First-principles data

Compound; Case; Functional; Remark; Si segregation energy relative to the slab centre (negative if favourable) [eV per Si]
freestanding (110)-oriented rutile GeO₂ (P42/mnm) film 6 cation layers thick; 2×1 cell, bare, doped with 1 Si for Ge per 36 Å² cell, dopants in the second cation layer; r2SCAN+rVV10; this method missed its lab check; -0.054
a free-standing (101) film of 6 cation layers cut from tetragonal (P42/nmc) Hf0.5Zr0.5O2; indexed on a 3.6 × 3.6 × 5.2 Å cell, Hf and Zr in alternate planes, 1×2 cell, bare, doped with 1 Si for Hf per 90 Å² cell, dopants in the second cation layer at the face with the lower vacuum level before doping; r2SCAN on r2SCAN+rVV10 geometries; the same calculation in r2SCAN+rVV10 missed its lab check; -0.170
a free-standing (110) film of 6 cation layers cut from rutile (P42/mnm) TiO2; 2×1 cell, bare, doped with 1 Si for Ti per 38 Å² cell, dopants in the outermost cation layer; PBEsol on r2SCAN+rVV10 geometries; the same calculation in r2SCAN+rVV10 missed its lab check; -0.042
unsupported 6-cation-layer (010) slab cleaved from ferroelectric o-ZrO₂ (Pca21); polar axis c, 2×1 cell, bare, doped with 1 Si for Zr per 54 Å² cell, dopants in the second cation layer; r2SCAN on r2SCAN+rVV10 geometries; the same calculation in r2SCAN+rVV10 missed its lab check; -0.043